According to r2SCAN+rVV10, anatase-phase TiO2 with 1 Ti replaced by V and 1 O replaced by N in a cell of 8 formula units (lowest arrangement found, stress-free, space group Cm) (remark: not checked against measurements) has an average Ti bond length of 1.945 Å, a Ti effective coordination number of 5.9, an average V bond length of 1.824 Å and a V effective coordination number of 4.5.
At the ωB97M-V/C-PCM//B3LYP-D4 with no outer waters level, the reaction [Co(H2O)6]³⁺ + C2H7NO ⇌ [Co(C2H7NO)(H2O)4]³⁺ + 2 H2O in aqueous solution (ligand, in any protonation state: ethanolamine) (remark: the same calculation in ωB97M-V/SMD missed its lab check) shows a common logarithm of the equilibrium binding constant at 25 °C of 20.0.
According to HSE06, O vacancy with added S near the amorphous Al2O3/amorphous InGaZnO4 interface (2.4 Å into the amorphous InGaZnO4 from interface 1) (remark: one site in one model; a metastable level; the glass itself may hold the carrier; includes a wider rearrangement of the stack; this method missed its lab check) has a (+3/+2) charge transition level above the VBM of amorphous InGaZnO4 of 0.59 eV.
At the transition-state theory on r2SCAN-D4//PBE0-D3(BJ) with Lindemann falloff level, the gas-phase reaction Al(CH3O)(CH3)2 → AlH(CH3)2 + HCHO (remark: the same calculation in ωB97M-V missed its lab check on main-group rates; the saddle lies below the separated products) shows a log10(k/s⁻¹) at 300 °C and 100 Pa N2 of -4.1.
At the HSE06 on r2SCAN+rVV10 geometries level, nonpolar orthorhombic Pbcn HfO2 co-doped with 6.25 cat.% Al and 3.12 cat.% Si and charge-compensated by vacancies on 1.56% of the oxygen sites (stress-free, one quasi-random Hf29Al2SiO63 cell) (remark: not checked against measurements) shows a computed VBM–CBM gap (counting any defect levels) of 5.53 eV.
According to HISS + one-dimensional multiphonon theory with HSE06 coupling, an iridium interstitial defect (Ir_i) in sapphire (Al2O3) (net spin 0 μB at charge -1 and 1 μB at charge -2) (remark: the same atoms are lower as another defect; one vibration describes it poorly; such values missed their lab check badly, and real capture can be far faster) has a direct NMP electron capture cross section, 300 K, charge state -1 of 1.4e-20 cm².
According to optB88-vdW//PBE0-D3(BJ), the gas-phase reaction Al(CH3CH(CH2)CH3)2Br → Al(CH3CH(CH2)CH3)(CH3)Br + CH3CHCH2 (remark: the same calculation in ωB97M-V missed its lab check on main-group barriers) has an activation enthalpy at 298 K (one step) of 128.7 kJ mol⁻¹.
At the rev-vdW-DF2 level, CH2CH adsorbate on the silicon-terminated (112) face of tetragonal-phase MoSi2 shows a net Bader charge of the adsorbate of -0.68 e, an adsorption-induced work function change at a coverage of one adsorbate per 1.24 nm² of -0.16 eV and a largest harmonic frequency of the adsorbed species of 3092 cm⁻¹.
According to r2SCAN+rVV10, Hf0.5Zr0.5O2 in the tetragonal P42/nmc phase with 3.12% silicon substitution on the cation sublattice (stress-free, one quasi-random Zr16Hf15SiO64 cell) has a crystallographic density of 8.123 g/cm^3 and an effective polar vibrational mode frequency of 194 cm⁻¹.
At the HSE06-D3(BJ)//r2SCAN+rVV10 level, the reaction O-H* + TiCl4 → O-TiCl3* + HCl at a full inhibitor layer of butanethiol (bound by BuSH + OH* → C4H9S* + H2O; 2.7 per nm²), less one molecule per cell, on amorphous TiO2 with 4.1 OH per nm² (1.46 nm² cell) (remark: not checked against measurements; a higher saddle may lie on the way; an unconfirmed saddle; one patch of a glass that a learned potential made) shows an apparent barrier (transition state vs. separated reactants) of -0.84 eV, an E_a from the adsorbed state of 0.93 eV and a change in transition-state energy on inhibition, inhibited minus uninhibited, most favourable site on each surface of 0.46 eV.
At the transition-state theory with Eckart tunneling on ωB97M-V//ωB97X-D3(BJ) level, the gas-phase proton-transfer reaction SiCl(CH3)3 + HCOOH → Si(CH3)3(OCHO) + HCl (remark: this method missed its lab check on rates) shows a log10 of the ratio of reaction rate to collision rate at 100 °C in the high-pressure limit of -19.3, a log10 of the ratio of reaction rate to collision rate at 200 °C in the high-pressure limit of -16.4, a log10 of the ratio of reaction rate to collision rate at 300 °C in the high-pressure limit of -14.6 and a log10 of the ratio of reaction rate to collision rate at 400 °C in the high-pressure limit of -13.3.
At the LAK on r2SCAN geometries level, an O atom (bonded to 4 In; 3.64 Å from the defect) at an O vacancy (charge +2; the missing O was bonded to 4 In and 1 Ga; nearest metals Ga at 2.2 Å, In at 2.2 Å, In at 2.4 Å, In at 2.5 Å and In at 2.6 Å) in amorphous indium gallium oxide with an atomic In:Ga ratio of 3:1 (remark: such values missed their lab check; a learned potential made the glass; includes a lasting rearrangement of the glass) shows a ¹⁷O quadrupolar coupling constant C_Q of 2.69 MHz.
According to r2SCAN+rVV10, interstitial Si in GeAsSe in Pnna (remark: the spin is unsure; a lower state may be missing; the guest may have taken a host atom's site) has a number of unpaired electrons (q = 0) of 0.0.
At the rev-vdW-DF2 level, the reaction Cu(hfac)(vtms)* → Cu(vtms)* + hfac* on Al-terminated θ-CuAl2(001) (hfac: hexafluoroacetylacetonate, vtms: vinyltrimethylsilane, SiC5H12) (remark: this method puts whole depositions too far uphill; the surface itself rearranges) shows a surface reaction energy ΔE, each adsorbate in its own cell of -1.07 eV.
At the harmonic transition-state theory on optB88-vdW//rev-vdW-DF2 level, the reaction MoO(Cp)* → Mo(Cp)* + O* on Mo(111) (remark: the same calculation in rev-vdW-DF2 missed its lab check on barriers) shows a log10(k_f/s⁻¹) at 200 °C of 6.9, a log10(k_f/s⁻¹) at 300 °C of 8.1, a log10(k_f/s⁻¹) at 400 °C of 8.9 and a log10 of the site-normalized backward rate constant in s⁻¹ at unit coverages, 300 °C of 5.1.
At the r²SCAN level, an O atom (bonded to 4 In; 3.84 Å from the defect) at interstitial H (charge +1; as a hydroxyl; nearest metals In at 2.5 Å, In at 2.6 Å, In at 2.6 Å, In at 2.9 Å and In at 3.1 Å) in amorphous In-Ga-Zn oxide (In:Ga:Zn = 10:1:1) (remark: such values missed their lab check; a learned potential made the glass; the sign means little, as η is near 1) shows a ¹⁷O quadrupolar coupling constant C_Q of 2.28 MHz and an EFG tensor asymmetry of 0.94.
At the r²SCAN level, H interstitial in low-density amorphous InGaZnO4 (5.24 g/cm³) (168-atom sample no. 5) (remark: a learned potential made the glass; not checked against measurements) shows an average site energy over all O sites, referenced to the lowest-energy configuration found, q = +1 of 0.71 eV and a σ_E over all O sites, q = +1 of 0.40 eV.
According to transition-state theory on r2SCAN+rVV10, the reaction Mg(C5H5)2(g) → MgC5H5* + C5H5* (dissociative adsorption; MgC5H5 goes to the N atom and C5H5 to the In atom) at two bonded surface atoms (bare In and bare N) on clean InN(10-10) (1.61 nm² cell) (remark: this method missed its lab check on barriers; a higher saddle may lie on the way; the saddle covers only a later part of the step; the saddle may be that of another motion) has a common logarithm of the rate constant in s⁻¹ for going from an intermediate over the barrier at 400 °C of 6.3, a common logarithm of the rate constant in s⁻¹ for going from an intermediate over the barrier at 550 °C of 7.5 and a common logarithm of the rate constant in s⁻¹ for going from an intermediate over the barrier at 700 °C of 8.3.
According to CCSD(T)//PBE0-D3(BJ), the gas-phase reaction MgCp2(thf) → MgCp2 + THF (thf: tetrahydrofuran) (remark: not checked against measurements) has a reaction enthalpy for bond cleavage at 298 K of 32.3 kJ mol⁻¹.
According to transition-state theory on rev-vdW-DF2//r2SCAN+rVV10, H2O adsorbed on a full inhibitor layer of methanesulfonic acid (bound by MeSO3H → CH3SO3* + ½ H2; 5.4 per nm²) on clean (111) facet of Cu (1.48 nm² cell, gas at 10 Pa) (remark: r2SCAN+rVV10 missed its lab check on layers' densities and losses; includes a rearrangement of the surface) has a log10(equilibrium coverage) of the molecularly adsorbed species at 250 °C, as a fraction of sites and with reactions neglected of -10.1.
At the harmonic transition-state theory on optB88-vdW//rev-vdW-DF2 level, cyclo[CCCH2CH2CHCHCH2CH2]_ads → cyclo[CCCH2CH2CHCHCH2CH]_ads + H_ads at the ruthenium (0001) surface (remark: the same calculation in rev-vdW-DF2 missed its lab check on barriers) shows a log10(k_f/s⁻¹) at 200 °C of 9.6, a log10(k_f/s⁻¹) at 300 °C of 10.2, a log10(k_f/s⁻¹) at 400 °C of 10.7 and a log10 of the site-normalized backward rate constant in s⁻¹ at unit coverages, 300 °C of 7.4.
According to DD-RSH-CAM, niobium replacing tellurium (Nb_Te) in alpha-TeO2 (remark: less sure for a partly filled d or f shell; the host's gap may be too wide; this method missed its lab check) has a trap level E_t − E_v (-1/+1) of 2.97 eV and a trap depth E_c − E_t (-1/+1) of 1.96 eV.
According to r2SCAN+rVV10, one CH4 molecule in organosilicate glass (SiCOH) with one methyl group to three Si (modelled as Si30C10O55H30) (at one cell's bottleneck, centred 1.74 Å from the nearest atom of the undisturbed glass, closest contact H to H 2.02 Å) (remark: the glass is a bond-switching model) has a jump length across the barrier of 5.6 Å, a maximum net displacement of a glass atom in the jump over the barrier of 0.2 Å, a saddle-point energy of that single hop relative to its higher-energy endpoint (lower-precision settings) of 0.33 eV and a saddle-point energy of that single hop relative to its lower-energy endpoint (lower-precision settings) of 0.37 eV.
According to ωB97M-V//ωB97X-D3(BJ), the gas-phase dissociative ionization e⁻ + In(OEt) → In⁺ + OEt + 2 e⁻ (remark: not checked against measurements; a structure keeps a stray imaginary mode) has a thermodynamic threshold energy at 0 K of 9.09 eV.
At the r²SCAN level, an In atom (bonded to 5 O; 2.83 Å from the defect) at interstitial H (charge -1; as H on metal; nearest metals Zn at 1.8 Å, In at 1.9 Å, In at 2.8 Å, Zn at 3.1 Å and Ga at 3.3 Å) in a-In–Ga–Zn–O with cation ratio In:Ga:Zn = 3:1:2 (remark: such values missed their lab check, which had only other elements; a learned potential made the glass; usually not the lowest form at this charge) shows a ¹¹⁵In C_Q of -183 MHz and an EFG tensor asymmetry of 0.40.
According to r2SCAN with spin–orbit coupling, Ni2BaGe2 in I4/mmm (r2SCAN structure) has a ⟨v_F⟩ of 5.84 ×10⁵ m/s.
According to r²SCAN, Hf0.5Zr0.5O2 in the tetragonal P42/nmc phase with 6.25% titanium substitution on the cation sublattice (clamped to the polar phase's (001) plane at 0% biaxial strain, in its own lowest orientation, one quasi-random Hf15Zr15Ti2O64 cell) (remark: the same calculation in r2SCAN+rVV10 missed its lab check) has a total energy difference with respect to the Pca2_1 ferroelectric film of 38.5 meV per formula unit.
At the optB88-vdW//rev-vdW-DF2 level, N adatoms on the Si-terminated (011) surface of IrSi (axes b < a < c) (1.57 nm² cell) (remark: not checked against measurements; the surface itself rearranges; the thin slab's top layer has slid) shows an average formation energy per adsorbate at a coverage of 10.8 nm⁻², relative to gas-phase N2 of 0.62 eV.
At the r2SCAN+rVV10//rev-vdW-DF2 level, CN/CoSi(100) with mixed Co/Si termination (remark: the same calculation in rev-vdW-DF2 missed its lab check; the slab's lower magnetic state isn't used) shows a reaction energy to form it from the gases CH4, NH3 and H2 of 2.48 eV.
At the r2SCAN+rVV10 level, the band of the Si-H stretch of SiH bonded to three Si (one mode per cell) at the reacting site after the step GeH4(g) → GeH3* + H* (at two neighbouring top atoms (bare Si and bare Si)) on otherwise H-covered Si(111) (1.2 nm² cell) (remark: not checked against measurements; this method's intensities are noisy on Si and Ge, and weak ones by twofold or more; the product may have lower forms) shows an I_IR per cell (E ⊥ surface) of 14 km/mol.
According to B2GP-PLYP-D3(BJ)//ωB97X-D3(BJ), the gas-phase dissociative ionization e⁻ + SnH2(NMe2) → SnH2⁺ (as loosely held pieces) + NMe2 + 2 e⁻ (remark: not checked against measurements) has a thermodynamic threshold energy at 0 K of 9.26 eV.
According to PW6B95-D3(BJ)//ωB97X-D3(BJ), the reactant complex of the gas-phase reaction Si(CH3)2(N(CH3)2)2 + Si(OH)(NH2)3 → Si(CH3)2(N(CH3)2)(OSi(NH2)3) + HN(CH3)2 (singlet; second reactant: a molecular model of a silanol on nitride; surface modeled: silicon nitride) (remark: not checked against measurements) has a H(298 K) − ΣH(free reactants, 298 K) of -31.9 kJ mol⁻¹.